DFT results

[r²SCAN] Ni3Fe in Cm, neutral C interstitial, 32-atom cell, Ni-rich: formation energy = 1.24 eV
[r2SCAN+SOC] Ti2MoC2N in Imm2: calculated electronic band gap = 0.00 eV